Formula	Case	Functional	Remark	Trap energy ET − EV for the +1/0 transition, with respect to the Si0.75Ge0.25 valence band [eV]
a Ge vacancy near the interface of SiO2 on Si0.75Ge0.25(001) strained to Si	6.1 Å into the Si0.75Ge0.25 from interface 2, at a site bonded to 1 Ge + 3 Si	HISS	one site in one model; a nearby site is lower; a lower state of another sort isn't counted; the same calculation in HSE06 missed its lab check	0.28